Computed values

Calculations on an O atom (bonded to 1 In, 1 Ga and 2 Zn; 3.11 Å from the defect) at interstitial H (charge +1; as a hydroxyl; nearest metals Ga at 2.4 Å, Zn at 2.5 Å, In at 2.7 Å, Ga at 2.8 Å and In at 3.1 Å) in amorphous InGaZnO4 with DFT (r2SCAN) (remark: not checked against measurements; a learned potential made the glass; without the cell's charged background, about 0.2 eV higher per unit of positive charge; with the core hole its sign may differ) yield an initial-state O 1s core-level shift (CLS) from the mean O binding energy in the defect-free film of -0.09 eV and an O 1s BE shift (initial state only, same atom, defective minus pristine) of 0.09 eV.